Calculated properties

hybrid DFT (HSE06) run on NiPdSi (P4/nmm) (remark: doubtful: it includes the strain energy of another functional's geometry) finished: formation energy = -0.5 eV/atom
DFT-LDA run on monoclinic Ta2HfVC3 (Cm) (remark: doubtful: it includes the strain energy of another functional's geometry) finished: formation energy = -0.7 eV/atom
SevenNet-0 (machine-learned potential) run on hexagonal FeTiAs (P-62m) (remark: doubtful: it relaxed to a cell whose proportions differ from the given one's by over 8%) finished: formation energy = -0.4 eV/atom
PBEsol+D3 run on orthorhombic Cd2HgSe3 (Imm2) (remark: doubtful: it includes the strain energy of another functional's geometry) finished: formation energy = -0.4 eV/atom
DFT-LDA run on MoIr3Co2 (P-6m2) (remark: doubtful: it includes the strain energy of another functional's geometry) finished: formation energy = 0.0 eV/atom
OFR2 run on hexagonal ZrPdGa (P6_3/mmc) finished: formation energy = -0.8 eV/atom
DFT (PBEsol) run on monoclinic Cu2CdSiSe2Te2 (C2) finished: formation energy = -0.2 eV/atom
TPSS run on MgBe4SSe4 (R3m) finished: formation energy = -0.9 eV/atom
DFT (r2SCAN) run on rhombohedral Co3Sn2AgIn2 (R3m) finished: formation energy = 0.3 eV/atom
DFT (PBEsol) run on orthorhombic Mg2ZnS2Se (Cmc2_1) finished: formation energy = -1.1 eV/atom
DFT (r2SCAN) run on BeAsP (Pna21) finished: formation energy = -0.3 eV/atom
hybrid DFT (HSE06) run on Re3Se2Te4 (P-6m2) (remark: doubtful: it includes the strain energy of another functional's geometry) finished: formation energy = 0.1 eV/atom